Computed values

At the transition-state theory on r2SCAN+rVV10 level, tetrakis(tert-butoxo)hafnium adsorbed on a full inhibitor layer of (dimethylamino)trimethylsilane (bound by SiMe3(NMe2) + H* → SiC3H9* + C2H7N; 2.8 per nm²), less one molecule per cell, on amorphous SiO2 with 4.1 OH per nm² (1.45 nm² cell) (remark: not checked against measurements; one patch of a glass that a learned potential made; the slab has a lower form; with estimated vibrations) shows a kB T² d ln k_des/dT for molecular desorption at 250 °C of 0.84 eV, a log10(A_des / s⁻¹) for molecular desorption at 250 °C of 20.8, a log10 of the molecular desorption rate constant in s⁻¹ at 150 °C of 10.8 and a log10 of the molecular desorption rate constant in s⁻¹ at 250 °C of 12.7.
At the DD-RSH-CAM level, interstitial Mn in tetragonal rutile tin dioxide (remark: a lower state may be missing; less sure for a partly filled d or f shell; the host's gap may be too wide; this method missed its lab check) shows a (2+/3+) CTL above the VBM of 2.56 eV and a (2+/3+) CTL below the CBM of 1.58 eV.
At the ωB97M-V//ωB97X-D3(BJ) level, gaseous BMeI (name: iodo(methyl)boron) (remark: not checked against measurements) shows a VIE of 7.59 eV, a vertical electron affinity of 0.45 eV, an adiabatic electron affinity (EA_a) of 1.12 eV and an E(neutral) − E(anion) at the anion's equilibrium geometry of 1.89 eV.
At the DD-r2SCAN + one-dimensional multiphonon theory with HSE06 coupling level, a vacancy of Al in wurtzite AlN [P63mc] (net spin 2 μB at charge +1 and 3 μB at charge 0) (remark: may be a broken-symmetry spin state; such values missed their lab check badly, and real capture can be far faster) shows a hole capture cross-section σp at 300 K via direct multiphonon emission, defect charge q = 0 before capture of 1.6e-17 cm².
According to RPBE + Boltzmann transport, MgZn2-type ScOs₂ (remark: the same calculation in r2SCAN missed its lab check; the mean free path is too short for Boltzmann transport to be reliable) has an electron-phonon resistivity at 673 K along [100] of 236 μΩ cm, a phonon-limited electrical resistivity along c at 673 K of 86.7 μΩ cm and a phonon-limited electrical resistivity at 673 K, averaged over directions of 150 μΩ cm.
At the harmonic transition-state theory on RPBE//rev-vdW-DF2 level, the reaction cyclo[CCHCHCHCHCH]* + O* → cyclo[CCCHCHCHCH]* + OH* on Rh(211) shows a log10 k_fwd (s⁻¹ per site, unit coverages) at 200 °C of 0.9, a log10 k_fwd (s⁻¹ per site, unit coverages) at 300 °C of 3.0, a log10 k_fwd (s⁻¹ per site, unit coverages) at 400 °C of 4.5 and a common logarithm of the rate constant of the back reaction in s⁻¹ per site, at 300 °C and unit coverages of 1.9.
At the r2SCAN+rVV10 level, the reaction WCl5 → WCl4* + Cl* (dissociative adsorption) on adsorbate-free Ru(0001) (cell cross-section 1.01 nm² parallel to the surface) shows a zero-point vibrational contribution to the activation energy out of the adsorbed precursor state of -0.01 eV, a ZPE contribution to the saddle-point energy relative to the separated reactants of 0.01 eV and a ZPE shift of the initial-state adsorption energy (before reaction) of 0.03 eV.
At the ωB97M-V/SMD//B3LYP-D4 level, H₃PO₄-mediated Si–N bond scission by water at the Si(OH)₂-NH unit of the Si(OH)₂NH(SiH₂NH)₂ ring (silicon nitride cluster model, aqueous phase) (explicit solvation by 3 further H2O, 1 mol dm⁻³ etchant, by an associative mechanism) (remark: this method missed its lab check; ωB97M-V's Si-N barriers are far below those from measured etch rates) shows a Gibbs free energy of activation ΔG‡ at 25 °C for the greatest climb from the reactants or any previously reached minimum of 40.1 kJ mol⁻¹, a log10 of the reaction rate per bond in 1/s from the Eyring equation at 25 °C with 1 M etchant of 5.8 and a log k2 (Eyring, per bond, k2 in M⁻¹ s⁻¹, 25 °C, infinite dilution) of 5.8.
At the r2SCAN ΔSCF level, Rh replacing Hf in baddeleyite-type hafnia (charge -1, atom: O with 3 Hf at 2.14 to 2.26 Å and 1 Rh at 2.23 Å, 2.2 Å from the defect) (remark: such values missed their lab check) shows an O 1s XPS chemical shift vs. the equivalent site in the defect-free crystal of -0.64 eV, an O 1s binding energy minus its site-averaged value in the defect-free lattice of -0.40 eV, an initial-state contribution to the O 1s core-level shift relative to the same site in the perfect crystal of -0.35 eV and a final-state term of the O 1s CLS (referenced to the equivalent site in the defect-free bulk) of -0.29 eV.
At the transition-state theory on optB88-vdW//r2SCAN+rVV10 level, the reaction Hf(NMe2)4 → Hf(NMe2)3* + NMe2* (Hf(NMe2)4 = tetrakis(dimethylamido)hafnium) at a full inhibitor layer of pyrrole (bound by pyrrole → C4H4N* + ½ H2; 4.0 per nm²), less one molecule per cell, on clean copper (111) surface (in-plane cell area 1.48 nm², pressure of the gas 10 Pa) (remark: not checked against measurements; from a constrained structure, not a true saddle; the inhibitors move aside, over an unknown barrier; the product can fall back, so it assumes a further step that takes 1 s; with estimated vibrations) shows a log10(r_net / s⁻¹) per site at 150 °C, competing reactions neglected of -1.0, a log10(r_net / s⁻¹) per site at 250 °C, competing reactions neglected of -4.4 and a log10(r_net / s⁻¹) per site at 350 °C, competing reactions neglected of -6.6.
At the HISS level, a •Si≡Si_3 centre near the interface of Si(001)/SiO₂/HfO₂ (0.6 Å into the Si from interface 1, the upper (001) face of Si against SiO2, Fermi level at the VBM of Si, against H2 molecules) (remark: one site in one model; not checked against measurements) shows a defect formation energy with the hydrogen-passivated site as the starting structure, charge +1 of 1.18 eV, a defect formation energy with the hydrogen-passivated site as the starting structure, charge 0 of 1.24 eV and a defect formation energy with the hydrogen-passivated site as the starting structure, charge -1 of 2.40 eV.
According to r2SCAN meta-GGA, Re replacing La in A-lanthana has a Re–O nearest-neighbour bond length for charge -4 of 2.02 Å and a distance of the Re atom from the lattice site, charge -4 of 0.98 Å.
At the optB88-vdW//rev-vdW-DF2 level, an adlayer of atomic N on Si-terminated MnP-type RhSi(011) (axes b < a < c) (1.58 nm² cell) (remark: not checked against measurements; the surface itself rearranges; lies above a mixture of thinner and denser layers in rev-vdW-DF2) shows an E_form per adsorbate (mean, 2.5 nm⁻², N₂(g) reference) of 0.54 eV and an E_form per adsorbate (mean, 5.1 nm⁻², N₂(g) reference) of 0.52 eV.
At the PBEsol on rescaled r2SCAN geometries level, a freestanding 1.12-nm-thick (110)-oriented thin film of molybdenum [Im3̄m, No. 229] (slab of 5 atomic layers, ordered H adlayer (7.1 atoms/nm²) on the top surface) shows a N(EF) per atom of the conductor of 0.824 states/(eV atom).
At the ωB97M(2)//PBE0-D3(BJ) level, the gas-phase reaction La(OEt)3 → La(OH)(OEt)2 + C2H4 (remark: not checked against measurements) shows a one-step enthalpy of the transition state relative to the reactants at 298 K of 275.8 kJ mol⁻¹.
According to PBEsol ΔSCF on r2SCAN+rVV10 geometries, a Zr atom (bonded to 4 Cl, and to 2 Si of the surface) of intact adsorbed ZrCl4 on clean (100) surface of silicon with p(2×2) ordering of buckled dimers (at a coverage of 0.85/nm²) (remark: its lab check passed, but had no case like this; partly dissociated, with a bond stretched by over 18%; its calibration, in a metal, may not carry over; at best metastable, as a reacted form is lower; less sure, as electrons probably drifted into a level that the hole pulls down; less sure for a transition metal in a compound) has a BE(Zr 3d5/2) relative to E_vac of the surface prior to adsorption (single-line experimental calibration) of 185.56 eV.
According to HSE06 ΔSCF on r2SCAN geometries, a Zn atom (neighbours O at 1.96, 1.97, 2.15 and 2.44 Å; H at 1.68 Å; nearest metal Zn at 2.50 Å; 1.68 Å from the defect) at interstitial H (charge -1; as H on metal; nearest metals Zn at 1.7 Å, Zn at 1.8 Å, Zn at 2.9 Å, In at 3.0 Å and Ga at 3.6 Å) in low-density amorphous structure of InGaZnO₄ at 5.24 grams per cubic centimetre (remark: not checked against measurements; a learned potential made the glass; usually not the lowest form at this charge; includes a lasting rearrangement of the glass; without the cell's charged background, about 0.2 eV higher per unit of positive charge) has a ΔBE(Zn 2p) relative to the Zn mean in the defect-free film of 0.10 eV.
According to rev-vdW-DF2, Al(CH3CH(CH2)CH3)(iPr-amd) adsorbed on Al/Ni-terminated NiAl(110) (iPr-amd: N,N'-diisopropylacetamidinate) (remark: this method missed its lab check) has a ΔEf [Al(s), CH₄(g), NH₃(g), H₂(g) reference] of 6.43 eV.
At the r2SCAN meta-GGA level, the extrinsic SF on (0001) in silicon carbide [P6₃mc, No. 186] (remark: not checked against measurements) shows a planar fault energy of -56.9 mJ/m² and an unrelaxed fault energy of -54.2 mJ/m².
At the ωB97M(2)//PBE0-D3(BJ) level, the gas-phase reaction Ir(hfac)(chd) → Ir(hfac) + chd (chd: 1,3-cyclohexadiene, hfac: hexafluoroacetylacetonato) (remark: not checked against measurements) shows a bond dissociation enthalpy at 298 K of 441.5 kJ mol⁻¹.
At the HSE06 on r2SCAN geometries level, an In atom (bonded to 6 O at 2.03 to 2.26 Å) in amorphous-phase In₂O₃ (sample 1, generated by quenching, no defect introduced) (remark: such values missed their lab check, which had only other elements; a learned potential made the glass; the sign means little, as η is near 1) shows a QCC C_Q for In-115 of 193 MHz.
According to r2SCAN on r2SCAN+rVV10 geometries, 2H-WSe₂ (P63/mmc) substitutionally doped with tantalum to 6.7×10²⁰ cm⁻³ (4.17% of the tungsten sites) (neutral dopants periodically arranged in the layered bulk, cell fixed to the undoped r2SCAN+rVV10 one, spin-orbit interaction omitted) (remark: the same calculation in HSE06 missed its lab check) has an optical effective mass along c of the undoped host in the rigid-band approximation at the same hole concentration of 1.19 m0 and an optical mass m*_opt normal to c (undoped host, rigid bands, same hole concentration) of 0.754 m0.
According to RPBE//rev-vdW-DF2, CH₃OH* → CH₂OH* + H* on the Al-terminated Al₃Ta(110) surface has an energy barrier for the surface reaction from the adsorbed initial state of 1.77 eV and an ETS − E(gas-phase reactant) of 1.48 eV.
According to r2SCAN meta-GGA, Si (Fd-3m) with C on 0.781% of the Si sites (3.9×10²⁰ cm⁻³) (periodic array of neutral dopants, at the undoped r2SCAN lattice, no spin-orbit coupling) (remark: not checked against measurements) has a zone-folding-corrected conduction-band group velocity relative to the undoped band's, at the Fermi level that one electron per dopant would give of 0.97, an unfolded conduction-band spectral weight at the Fermi level expected for one electron per dopant of 93 %, a C-projected weight of the conduction band at the EF expected for one electron per dopant of 1.6 % and a wavefunction weight of the undoped conduction band on the replaced atom, at the nominal Fermi level for one electron per impurity atom of 0.8 %.
According to r2SCAN-D4//ωB97X-D3(BJ), the gas-phase dissociative ionization e⁻ + AlMe2(OtBu) → AlMe(OtBu)⁺ + CH3 + 2 e⁻ (remark: not checked against measurements) has a thermochemical threshold at 0 K of 9.55 eV.
At the transition-state theory on optB88-vdW//r2SCAN+rVV10 level, the reaction N-H* + Hf(NMe2)4 → N-Hf(NMe2)3* + HNMe2 (Hf(NMe2)4 = tetrakis(dimethylamido)hafnium) at a full inhibitor layer of 2,2,6,6-tetramethyl-3,5-heptanedione (enol) (bound by Hthd + NH2* → C11H19O2* + NH3; 1.7 per nm²), less one molecule per cell, on amorphous Si₃N₄, surface groups: 4.3 NH₂/nm² + 4.3 NH/nm² (in-plane cell area 1.16 nm², pressure of the gas 10 Pa) (remark: not checked against measurements; its edge-sharing tetrahedra may be unusually reactive; one patch of a glass that a learned potential made; the reference layer relaxed to a lower form; the slab has a lower form; with estimated vibrations) shows an Arrhenius activation energy at 250 °C, relative to the adsorbed state of 1.14 eV, a log10 of the rate constant from the adsorbed state in s⁻¹ at 250 °C of -3.6, a base-10 logarithm of the reverse rate coefficient in s⁻¹ at 250 °C of 3.8 and a log10 of the reaction probability per impingement at T = 250 °C of -10.6.
According to ωB97M-V//ωB97X-D3(BJ), the gas-phase ion-pair formation e⁻ + SiF3(OiPr) → SiF3⁻ + OiPr⁺ (rearranged) + e⁻ (remark: not checked against measurements) has a thermochemical threshold at 0 K of 8.51 eV.
At the r2SCAN+rVV10//rev-vdW-DF2 level, CH₃CNHCH(ads) → CH₃CNCH(ads) + H(ads) on the Ir(111) surface (remark: the same calculation in rev-vdW-DF2 missed its lab check) shows an energy barrier for the surface reaction from the adsorbed initial state of 1.98 eV.
At the r2SCAN+rVV10//rev-vdW-DF2 level, the reaction AlH(N(CH3)2)2* → AlH(N(CH3)2)* + N(CH3)2* on Al-terminated θ-CuAl2(001) (remark: this method puts whole depositions too far uphill) shows a ΔE_rxn (species adsorbed separately) of 0.24 eV.
According to LAK on r2SCAN geometries, a Ga atom (neighbours O at 1.80, 1.83 and 1.93 Å; nearest metal Zn at 2.78 Å; 1.67 Å from the defect) with the most spin in its sphere at an O vacancy (charge +1; the missing O was bonded to 1 In, 1 Ga and 2 Zn; nearest metals Ga at 1.7 Å, Zn at 2.1 Å, Zn at 2.2 Å, In at 2.4 Å and Zn at 3.5 Å) in amorphous In-Ga-Zn oxide (In:Ga:Zn = 4:2:3) (remark: a learned potential made the glass; this form is never the stable one in HSE06) has a s-projected atomic spin population (PAW sphere) of 0.094 electrons, a p component of the local spin magnetization in the PAW sphere of 0.105 electrons and a d spin density integrated over the atom's PAW sphere of 0.007 electrons.
According to GGA-PBEsol, La₆Ge₃I₅ [C2/m, No. 12] (crystal structure from r²SCAN, cell edges b, c, a in order of increasing length) (remark: without dispersion, so weakly bound layers or chains may lie too far apart) has a ⟨vF⟩ of 4.15 ×10⁵ m/s.
At the rev-vdW-DF2 level, Cr on Mo's site beside O on S's site in free-standing monolayer 2H-MoS2 shows a q at EF = E_VBM + Eg/2 of 0.00 e.